First-principles data

ZrRhSb (space group F-43m) was studied in the RPA on a second structure type (on r²SCAN's orbitals), where its RPA relative energy of the ZrBeSi-type structure equals 295 meV atom⁻¹ and its absolute RPA energy difference relative to the ZrBeSi-type structure equals 295 meV atom⁻¹. Within HSE06, Li8Sb2Te (space group I4/mmm) is found to have a computed direct band gap of 2.06 eV and a computed Eg (with SOC) of 1.30 eV. Within r²SCAN, a (031)-oriented surface of NaCuSe2 (space group Pnnm, No. 58) is found to have a γ_surf of 0.29 J/m2. Within HSE06, Cs2Na2B10O17 (space group C2/c, No. 15) is found to have a HSE06 bulk modulus of 31 GPa, a shear modulus (HSE06) of 23 GPa and a modulus of elasticity (HSE06) of 54 GPa. Within r²SCAN, a (0001)-oriented surface of Co4Ga3Sn (space group R-3m, No. 166) is found to have a γ_surf of 1.24 J/m2. Cu2MoO5 (space group C2/m, No. 12) was studied in r²SCAN+U (remark: the magnetic order is undecided), where its largest atomic magnetic moment equals 0.70 μ_B, its magnetisation μ0M equals 0.11 T and its energy of the lowest non-ferromagnetic order relative to the ferromagnetic state equals -6 meV per magnetic atom. Within AFQMC on the volume (with the RPA's size correction), LiHgPS4 (space group I-4, No. 82) is found to have an auxiliary-field QMC bulk modulus B of 31.1 GPa, a V0 (AFQMC) of 22.84 Å3/atom and a ΔV/V (AFQMC − DFT) of -3.4 %. CsAl3(Se2O5)3(SeO3)2 (space group P-62c, No. 190) was studied in HSE06, where its computed electronic band gap equals 5.04 eV. Within r²SCAN, a (112)-oriented surface of Pd5InSi (space group P4/mmm, No. 123) is found to have a work function of 4.68 eV. ZrMn6Ga2Sn4 (space group P6/mmm, No. 191) was studied in r²SCAN, where its ΔEf equals -0.16 eV per atom. ScZr3N (space group Pm-3m, No. 221) was studied in r²SCAN, where its bulk modulus equals 128 GPa. A (311)-oriented surface of Zr2CoGe2 (space group C2/m, No. 12) was studied in r²SCAN (remark: perhaps lowered by a distortion), where its γ_surf equals 1.88 J/m2.